DFT results

[PBEsol (partly with r²SCAN force constants) + T-matrix and Boltzmann transport] 4H-silicon carbide, substitutional beryllium impurity at the silicon site (Be_Si), 4H structure, h site of the Si sublattice, defect charge -2, 1 × 10^20 defects per cm³, scattering by free carriers omitted (remark: the same calculation in r2SCAN missed its lab check on dopants that give free carriers; the defect's scattering is probably a little low; the change in the bonds probably reaches beyond the atoms calculated): mean phonon relaxation rate due to defect scattering at 2 THz = 0.064 ns⁻¹, mean phonon relaxation rate due to defect scattering at 3 THz = 0.30 ns⁻¹, mean phonon relaxation rate due to defect scattering at 4 THz = 0.91 ns⁻¹, mean phonon relaxation rate due to defect scattering at 6 THz = 4.9 ns⁻¹, mean phonon relaxation rate due to defect scattering at 8 THz = 28 ns⁻¹, mean phonon relaxation rate due to defect scattering at 12 THz = 81 ns⁻¹